Simulation summary

Ba3FeO4 in R-3c, neutral Ar interstitial, 32-atom cell by HSE06 => theoretical widest band gap in the vicinity of the Fermi level 2.620 eV, theoretical energy of the lowest unoccupied state relative to the highest occupied state 2.620 eV, total magnetic moment per cell 16 μ_B, highest spin moment of any atom 3.339 μ_B
CaLaZnIn in F$\bar{4}$3m, no. 216 by vdW-DF3-opt1 => electronic DOS in a window of about ±0.2 eV centered on the Fermi energy 0.535 states/eV per atom, average Fermi velocity 4.377 10⁵ m/s
V4MoAl in P4/mmm, neutral C interstitial, 24-atom cell, from the pure elements by PET-OMat-S (machine-learned potential) => E$_f$ 0.24 eV
Pd$_2$AuAgSn$_4$ in P2/m, no. 10, Au$_{\mathrm{Pd}}$ (q = 0) (next to 2 Au and 6 Sn), 32-atom simulation cell, with respect to the elemental phases by HSE06 (remark: doubtful: it includes the strain energy of another functional's geometry) => E$_f$ 1.09 eV